crystal, space group, case, method, remark, result
K2BaSnI6, No. 146, -, DFT (PBEsol), -, theoretical Eg^dir 2.876 eV
SrPdSb2O6, No. 146, -, r²SCANh, -, theoretical Eg^dir 1.373 eV
ScGe2BiTe5, No. 156, -2% biaxial strain in the (0001) plane, B1WC, -, theoretical Eg^dir 1.265 eV
FrNa2LiCu2P2, No. 12, at 2 GPa, B3PW91, doubtful, theoretical Eg^dir 1.548 eV; median photon energy of the optical transitions 4.445 eV
Al7P2As3Bi2, R3m, +1.6% biaxial strain in the (0001) plane, HSE06 hybrid DFT, -, theoretical Eg^dir 0.386 eV
Be4Mg2SeTe5, No. 8, -, r2SCAN meta-GGA, -, theoretical Eg^dir 2.635 eV
KRhSe2, R-3m, +1% uniaxial strain along [0001], HSE06 hybrid DFT, -, theoretical Eg^dir 2.000 eV; elastic strain energy 0.393 meV per atom; axial stress under uniaxial loading (tensile positive) 0.615 GPa
Sn3Br4I2, No. 164, -, ωB97X, -, theoretical Eg^dir 6.490 eV
C2H8N6NiS2, No. 14, at 1 GPa, HSE06 hybrid DFT, -, theoretical Eg^dir 3.305 eV
Rb4SiO4, P-1, "-3% uniaxial strain along [100], other dimensions held", HSE06@PBE, -, theoretical Eg^dir 4.553 eV
Sr3As2, Immm, -, HSE06 hybrid DFT, -, theoretical Eg^dir 0.720 eV; directional harmonic mean hole mass ⟨1/mh*⟩⁻¹ 0.687 mₑ
Hf3PtSe8, P-3m1, -4.5% biaxial strain in the (0001) plane, r²SCAN+rVV10, doubtful: the gap is so narrow that the bands may be crossed or inverted, theoretical Eg^dir 1.320 eV